Computed values

| Compound | Space group | System | Theory | Remark | Result |
|---|---|---|---|---|---|
| TaW3S8 | Cm | +2% biaxial strain in the (100) plane | r2SCAN+rVV10 | doubtful | near-Fermi-level density of states (DOS, window half-width ≈ 0.4 eV) 0.202 states/eV per atom |
| hexagonal intermetallic Y5Pb3 | P63/mcm | (10-10)-plane biaxial strain: +3% | LDA | - | near-Fermi-level density of states (DOS, window half-width ≈ 0.4 eV) 0.703 states/eV per atom |
| tetragonal intermetallic TiTaNbIr9 | P4mm | - | r2SCAN | - | near-Fermi-level density of states (DOS, window half-width ≈ 0.4 eV) 0.431 states/eV per atom |
| monoclinic iridium platinum nickel silicide (IrPt2Ni5Si8) | Pm | (001)-plane biaxial strain: +2.4% | AM05 | - | near-Fermi-level density of states (DOS, window half-width ≈ 0.4 eV) 0.277 states/eV per atom |
| HfTi4Se10 | P-3m1 | +1.6% biaxial strain in the (0001) plane | r2SCAN | doubtful: the average over energy may be far from the value at the Fermi level itself, and can even change the other way | near-Fermi-level density of states (DOS, window half-width ≈ 0.4 eV) 0.214 states/eV per atom |
| hexagonal Ti6SeS5 | P-6m2 | (0001)-plane biaxial strain: -1.5% | PBEsol | - | near-Fermi-level density of states (DOS, window half-width ≈ 0.4 eV) 0.501 states/eV per atom; energy relative to the unstrained structure 5.523 meV/atom; mean biaxial stress (tension positive) -3.897 GPa |
| orthorhombic titanium molybdenum tungsten telluride (TiMo2WTe8) | Pmm2 | (010) plane strained biaxially by +3%, remaining dimensions unchanged | r2SCAN+rVV10 | - | near-Fermi-level density of states (DOS, window half-width ≈ 0.4 eV) 0.336 states/eV per atom |
| trigonal W3NbS7Se | P3m1 | - | LDA | - | near-Fermi-level density of states (DOS, window half-width ≈ 0.4 eV) 0.190 states/eV per atom |
| Nb2CN | I4/mmm | - | revPBE | - | near-Fermi-level density of states (DOS, window half-width ≈ 0.4 eV) 0.439 states/eV per atom |
| Pt10In2CTe | Pmmm | - | optB88-vdW | - | near-Fermi-level density of states (DOS, window half-width ≈ 0.4 eV) 0.368 states/eV per atom |
| SnSi5C3Ge3 | P3m1 | +1% uniaxial strain along [0001], other dimensions held | PBE | - | near-Fermi-level density of states (DOS, window half-width ≈ 0.4 eV) 0.136 states/eV per atom; energy relative to the unstrained structure 1.307 meV/atom; σ (uniaxial, tension positive) 2.535 GPa |
| Ta2Nb3TiC6 | Pm | -2.4% uniaxial strain along [010] | LDA | - | near-Fermi-level density of states (DOS, window half-width ≈ 0.4 eV) 0.339 states/eV per atom |